Na3V(BO3)(PO4) (space group P21/m, monoclinic) | HSE06 hybrid DFT | computed VBM–CBM gap: 3.25 eV
Mg2Au2In (space group P4/mbm) | r2SCAN meta-GGA | number of electrons in occupied 5d states per Au atom: 9.8 | band center ε_5d − E_F of occupied Au states: -5.22 eV | number of electrons in occupied 5s states per In atom: 1.5 | band center ε_5s − E_F of occupied In states: -5.67 eV | number of electrons in occupied 5p states per In atom: 2.8 | band center ε_5p − E_F of occupied In states: -3.28 eV
Hf2TiRh (space group P4/mmm, tetragonal) | r2SCAN meta-GGA | cell volume per atom: 18.3 A^3/atom
KInP2S7 (space group C2, monoclinic) | r2SCAN meta-GGA | In quadrupolar coupling constant C_Q (absolute value): 44.9 MHz | highest zero-field quadrupole resonance frequency of the In nuclei: 7.45 MHz | EFG tensor eigenvalue V_zz for P: 3.35 ×10²¹ V/m² | asymmetry parameter of the electric field gradient at P: 0.25
La10GaSi5 (space group C2) | r2SCAN meta-GGA | number of electrons in occupied 4p states per Ga atom: 2.1 | band center ε_4p − E_F of occupied Ga states: -1.46 eV | number of electrons in occupied 3p states per Si atom: 2.9 | band center ε_3p − E_F of occupied Si states: -1.99 eV
Y2Pd2Sn (space group P4/mbm, tetragonal) | r2SCAN meta-GGA | number of electrons in occupied 5p states per Sn atom: 2.9 | band center ε_5p − E_F of occupied Sn states: -2.62 eV
Pd3In2Sb2 (space group P21/c, monoclinic) | HSE06 hybrid DFT | computed band gap including spin-orbit coupling: 0.00 eV
TlCuScBr6 (space group C2, monoclinic) | r²SCAN+rVV10 | cell volume per atom: 30.8 A^3/atom
CrSbSe3 (space group P21/m, monoclinic) | r²SCAN+rVV10 | formation enthalpy: -0.54 eV/atom
Mg6NiO8 (space group Fm-3m, cubic) | r²SCAN+U | number of electrons in occupied 3d states per Ni atom: 8.0 | DOS-weighted average of E − E_VBM over occupied Ni 3d states: -3.13 eV | number of electrons in occupied 2p states per O atom: 5.4 | DOS-weighted average of E − E_VBM over occupied O 2p states: -1.88 eV
Sc2RuGe2 (space group P4/mbm) | HSE06 hybrid DFT | computed VBM–CBM gap: 0.00 eV
Y3Zn2In4 (space group C2/m, monoclinic) | r2SCAN meta-GGA | number of electrons in occupied 4d states per Y atom: 2.3 | band center ε_4d − E_F of occupied Y states: -1.93 eV | number of electrons in occupied 3d states per Zn atom: 9.9 | band center ε_3d − E_F of occupied Zn states: -7.54 eV | number of electrons in occupied 5s states per In atom: 1.1 | band center ε_5s − E_F of occupied In states: -6.22 eV
C14H20CuN4O12Zn (space group P-1, triclinic) | r²SCAN+rVV10 | stiffness matrix element C24: 1.6 GPa | stiffness matrix element C25: 3.4 GPa | stiffness matrix element C26: 8.5 GPa | stiffness matrix element C34: -5.6 GPa | stiffness matrix element C35: 6.7 GPa | stiffness matrix element C36: -1.9 GPa
NaLi2TiF8 (space group P2/m, monoclinic) | r2SCAN meta-GGA | conduction-band effective mass: 12.00 m_0
MgNpBr6 (space group C2/m) | r²SCAN+rVV10 shifted to the HSE06 gap | energy at which direct absorption first reaches 1 per micrometre: 2.98 eV | computed optical absorption onset relative to E_g: 0.22 eV | energy at which direct absorption first reaches 10 per micrometre: 3.42 eV | α at 589 nm (direct transitions only): 0.00 per μm | ideal solar cell efficiency for a 0.5 μm thick absorber with direct absorption only: 4.1 %
Sr2Ni3PtSb4 (space group P-4m2) | r2SCAN meta-GGA | density of electronic states at ε_F: 0.55 per eV per atom